{"formula": "rorisite (CaFCl)", "sg": "#129", "case": "at 6 GPa", "xc": "GW (G₀W₀@PBEsol)", "calculated band gap [eV]": 8.59}